crystal; space group; case; functional; lattice constant a [Å]; lattice constant b [Å]; lattice constant c [Å]; density [g/cm³]; mean distance to the nearest neighbour [Å]; shortest distance from Ga to its first shell of neighbours [Å]
InGa4N5; Cm; at 1.5 GPa; r²SCAN; 10.77; 3.238; 7.964; 6.369; 1.961; 1.926